DFT results

Gadox (Gd$_{2}$O$_{2}$S), (10$\bar{1}$1) surface plane, 5.9 Å thick layer by HSE (remark: doubtful: it includes the strain energy of another functional's geometry) -> γ$_{surf}$ 1.66 J/m²
Ba$_{2}$GeTe$_{5}$ (space group Cm), neutral Te self-interstitial, 32-atom supercell by GGA-PBEsol -> DOS within ~0.4 eV of E$_{F}$ 0.217 states/eV per atom